a 3-atom Rh cluster on α-cristobalite SiO2(101) with 4.9 Cl per nm² by r²SCAN+rVV10 (remark: this method missed its lab check; reactions weren't searched for, so a lower one may exist) → energy of the configuration with broken surface bonds relative to the lowest-energy intact one -3.28 eV
Zr<sub>2</sub>CuGe<sub>4</sub> (Cmcm, No. 63), r2SCAN-relaxed structure, c < a < b by r²SCAN + SOC → G/A (ballistic) across (001) 0.365 ×10¹⁵ S/m², G/A (ballistic) across (100) 0.392 ×10¹⁵ S/m², G/A (ballistic) across (010) 0.176 ×10¹⁵ S/m², G/A (ballistic) across (110) 0.390 ×10¹⁵ S/m², G/A (ballistic) across (101) 0.344 ×10¹⁵ S/m², G/A (ballistic) across (011) 0.364 ×10¹⁵ S/m²
Si-decorated Σ9 (221)[1-10] symmetric tilt grain boundary in bcc Mo, sitting substitutionally on Mo positions, solute excess counted as 1.12 solute atoms per nm² by r2SCAN meta-GGA → closest Si-Mo approach 2.40 angstrom, Bader charge on the silicon solute -0.59 e, extra boundary-normal displacement of the grains compared with the clean boundary (positive = expansion) -0.05 angstrom
amorphous In-Zn mixed oxide with a molar In-to-Zn ratio of 1:1, O atom (bonded to 1 In and 3 Zn; 3.18 Å from the defect) at an O vacancy (charge +2; the missing O was bonded to 1 In and 3 Zn; nearest metals Zn at 1.9 Å, In at 2.1 Å, Zn at 2.2 Å, Zn at 3.1 Å and Zn at 3.2 Å) by r2SCAN meta-GGA (remark: such values missed their lab check; a learned potential made the glass) → NQCC C_Q for ¹⁷O -1.20 MHz, EFG asymmetry parameter η 0.65
(001)-(2×1) surface of Si, clean away from the reaction site, reaction GaCH3* → Ga* + CH3* (decomposition of an adsorbed fragment; the group's CH3 moves to a surface Si atom that is two bonds from its site) bridging the two atoms of one dimer (Si and Si), 2.36 nm² simulation cell by r²SCAN+rVV10 (remark: the surface rearranged as it relaxed) → ZPVE correction to the barrier height, referenced to the path's starting point -0.05 eV
a-InGaZnO (In:Ga:Zn = 4:1:1), In atom (bonded to 5 O at 2.05 to 2.31 Å), undefected host, quenched structure no. 2 by r2SCAN meta-GGA (remark: such values missed their lab check, which had only other elements; a learned potential made the glass) → ¹¹⁵In quadrupolar coupling constant C_Q -176 MHz, EFG asymmetry parameter η 0.62
pseudomorphic Co on Fe(110) by r²SCAN+rVV10 (remark: this method missed its lab check on wetting) → binding energy per atom of the first monolayer relative to free atoms (positive = bound) 5.15 eV, energy per atom to bury the first monolayer beneath the top substrate layer -0.03 eV
amorphous In-Zn mixed oxide with a molar In-to-Zn ratio of 1:3, hydroxyl's O at interstitial H (charge +1) by LAK ΔSCF on r²SCAN geometries (remark: a learned potential made the glass; some sites include a lasting rearrangement of the glass) → site-to-site variation (1σ) in the O 1s core-level shift across 15 sites 0.34 eV
gas-phase reaction Zr(SiCl3)Cl3 → ZrCl3 + SiCl3 by PBE0-D3(BJ) (remark: not checked against measurements) → enthalpy of bond dissociation at 298 K 232.5 kJ/mol, ΔS<sub>rxn</sub> at 298 K and 1 bar 176 J/(mol K)
adlayer of RuCp on Al-terminated RuAl(100), periodic surface cell of 1.61 square nanometres by optB88-vdW//rev-vdW-DF2 (remark: not checked against measurements; a forced packing, past saturation; the program warned about an electronic state) → mean formation energy per adsorbate at 5.6 per nm², against Ru(s), CH<sub>4</sub>(g) and H<sub>2</sub>(g) 6.55 eV
HfZrO<sub>4</sub> (Pc, No. 7), point defect F<sub>O</sub>, ordered alloy, lowest-energy configuration for each charge state by HSE06 hybrid DFT (remark: not checked against measurements) → ΔE<sub>f</sub> (q = +1, E<sub>F</sub> = E<sub>VBM</sub>) at a hydrostatic volume change ΔV/V<sub>0</sub> = -1.5% 12 meV, ΔE<sub>f</sub> (q = +1, E<sub>F</sub> = E<sub>VBM</sub>) at a hydrostatic volume change ΔV/V<sub>0</sub> = +1.5% -17 meV, change in defect formation energy at -2% biaxial strain in the (001) plane for charge state +1, with the Fermi level at the VBM 24 meV, change in defect formation energy at +2% biaxial strain in the (001) plane for charge state +1, with the Fermi level at the VBM -38 meV, change in defect formation energy at -1% strain under uniaxial stress along [100], charge state +1, Fermi level at the VBM 26 meV, change in defect formation energy at +1% strain under uniaxial stress along [100], charge state +1, Fermi level at the VBM -25 meV
zinc-blende GaP (F-43m), vacancy of P, charge +2, spin 1/2, about C3v symmetry, nucleus: Ga with 3 P at 2.31 Å, 4.32 Å from the atom with the most spin by DD-PBE0 on HSE06 geometries (remark: this charge is never the stable one; the isotropic part lacks core polarization) → Fermi contact term for ⁶⁹Ga 30.2 MHz, anisotropic part (A∥ − a<sub>iso</sub>)/2 of the ⁶⁹Ga hyperfine interaction 23.7 MHz